Calculations on the reaction Ru(CH2CHCH2)2(cod)* → Ru(CH2CHCH2)(cod)* + CH2CHCH2* on Ru(0001) (cod: 1,5-cyclooctadiene) with harmonic transition-state theory on RPBE//rev-vdW-DF2 (remark: it probably has a faster way to split; only an estimate, as no saddle converged) yield a log10 of the backward rate constant in site⁻¹ s⁻¹ at 300 °C and unit coverages of -3.7 and a log10 γ at 300 °C, γ = reaction probability per gas-surface collision of -11.2. With harmonic transition-state theory on RPBE//rev-vdW-DF2, we obtain for the reaction cyclo[CH(SiI3)CHCHCHCH]* → cyclo[CH(SiI2)CHCHCHCH]* + I* on Si-terminated CoSi2(111) a log10 of the backward rate constant in site⁻¹ s⁻¹ at 300 °C and unit coverages of 1.9 and a log10 γ at 300 °C, γ = reaction probability per gas-surface collision of -16.9. Calculations on the reaction CuCl* + Al* → AlCl* + Cu* on Al-terminated θ-CuAl2(001) precovered with 15.7 Al per nm² (1.46 nm² cell) with harmonic transition-state theory on r2SCAN+rVV10//rev-vdW-DF2 (remark: the same calculation in rev-vdW-DF2 missed its lab check on clean surfaces' barriers; the surface itself rearranges; an adsorbed state may be short-lived; the barrier may be too low, as DFT didn't follow the whole path; only an estimate, as no saddle converged) yield a log10 of the backward rate constant in site⁻¹ s⁻¹ at 300 °C and unit coverages of 5.1. Calculations on dissociation of adsorbed CH3CCH into CH2CCH* and H* on Si-terminated TaSi2(10-12) with harmonic transition-state theory on r2SCAN+rVV10//rev-vdW-DF2 (remark: the same calculation in rev-vdW-DF2 missed its lab check on barriers; the surface itself rearranges) yield a log10 of the backward rate constant in site⁻¹ s⁻¹ at 300 °C and unit coverages of 7.8. With harmonic transition-state theory on RPBE//rev-vdW-DF2, we obtain for SiBr3Cl(a) → SiBr2Cl(a) + Br(a) on the Si-terminated (112) face of the tetragonal polymorph of MoSi2 a log10 of the backward rate constant in site⁻¹ s⁻¹ at 300 °C and unit coverages of -6.5 and a log10 γ at 300 °C, γ = reaction probability per gas-surface collision of -12.7. Calculations on the surface reaction Ti(NH3)Cl3_ads → Ti(NH3)Cl2_ads + Cl_ads on TiN(100), N/Ti termination with harmonic transition-state theory on RPBE//rev-vdW-DF2 (remark: a lower minimum than the products' lies just after the saddle) yield a log10 of the backward rate constant in site⁻¹ s⁻¹ at 300 °C and unit coverages of 9.8. With harmonic transition-state theory on rev-vdW-DF2, we obtain for the reaction Al(CH3)2Br* → Al(CH3)2* + Br* on Mo(110) (remark: this method missed its lab check on barriers; an earlier saddle may be higher; a reactant or product has no intact minimum) a log10 of the backward rate constant in site⁻¹ s⁻¹ at 300 °C and unit coverages of 10.1. With harmonic transition-state theory on RPBE//rev-vdW-DF2, we obtain for the reaction ring-C6* → chain-C6* on Si-terminated tetragonal WSi2(112) (chain-C6: a chain of bare carbon atoms, ring-C6: a ring of bare carbon atoms) a log₁₀ of the backward rate constant k_b (s⁻¹) at 300 °C of -10.5. With harmonic transition-state theory on optB88-vdW//rev-vdW-DF2, we obtain for the reaction Ni(iPr-dad)* → Ni* + iPr-dad* on Ni/Si-terminated NiSi(111) (iPr-dad: 1,4-diisopropyl-1,4-diazabutadiene) (remark: the same calculation in rev-vdW-DF2 missed its lab check on barriers; the surface itself rearranges; the barrier may be too low, as DFT didn't follow the whole path; the barrier may be far too high, as the path may not begin at the reactant's lowest pose) a log10 of the backward rate constant in site⁻¹ s⁻¹ at 300 °C and unit coverages of 1.3. Calculations on the surface reaction SiBr3I(ads) → SiBr3(ads) + I(ads) on C49-TiSi2(021) with Si termination (lattice parameters a < c < b) with harmonic transition-state theory on RPBE//rev-vdW-DF2 yield a log10 of the backward rate constant in site⁻¹ s⁻¹ at 300 °C and unit coverages of 2.9 and a log10 γ at 300 °C, γ = reaction probability per gas-surface collision of -8.6. With harmonic transition-state theory on RPBE//rev-vdW-DF2, we obtain for the reaction Ti(N(CH3)2)2Cl2* + AlH(CH3)2* → Ti(N(CH3)2)2Cl* + AlH(CH3)2Cl* on Al-terminated γ-TiAl(110) (remark: a bond is so stretched that an adsorbate may be little more than its pieces; the saddle is only one stage's, and another may be higher; DFT didn't follow the whole path) a log10 of the backward rate constant in site⁻¹ s⁻¹ at 300 °C and unit coverages of 5.2. With harmonic transition-state theory on r2SCAN+rVV10//rev-vdW-DF2, we obtain for the reaction MoNI2* → MoI2* + N* on Mo/N-terminated β-Mo2N(001) (remark: the same calculation in rev-vdW-DF2 missed its lab check on barriers; the program warned about an electronic state; only an estimate, as no saddle converged) a log10 of the backward rate constant in site⁻¹ s⁻¹ at 300 °C and unit coverages of 2.7. Calculations on the carbon-depositing step CH3C* → CH3* + C* on aluminum-terminated Al3Ta(110) with harmonic transition-state theory on RPBE//rev-vdW-DF2 (remark: a lower minimum than the products' lies just after the saddle) yield a log10 of the backward rate constant in site⁻¹ s⁻¹ at 300 °C and unit coverages of 1.2. With harmonic transition-state theory on r2SCAN+rVV10//rev-vdW-DF2, we obtain for dissociation of adsorbed SiI3CH3 into SiI2CH3* and I* on Si-terminated NbSi2(10-12) (remark: the same calculation in rev-vdW-DF2 missed its lab check on barriers) a log10 of the backward rate constant in site⁻¹ s⁻¹ at 300 °C and unit coverages of -3.0 and a log10 γ at 300 °C, γ = reaction probability per gas-surface collision of -0.8. With harmonic transition-state theory on rev-vdW-DF2, we obtain for the dissociation of adsorbed Al(CH3)3Cl into adsorbed Al(CH3)3 and Cl on W(110) (remark: this method missed its lab check on barriers; the barrier may be far too high, as the path may not begin at the reactant's lowest pose; further bonds break past the saddle) a log10 of the backward rate constant in site⁻¹ s⁻¹ at 300 °C and unit coverages of 2.6. With harmonic transition-state theory on optB88-vdW//rev-vdW-DF2, we obtain for the surface reaction AlClI3_ads → AlClI2_ads + I_ads on CoAl(110), Al/Co termination (remark: the same calculation in rev-vdW-DF2 missed its lab check on barriers; an adsorbate has partly split; the saddle is mainly another motion than the bond's breaking) a log10 of the backward rate constant in site⁻¹ s⁻¹ at 300 °C and unit coverages of -2.1.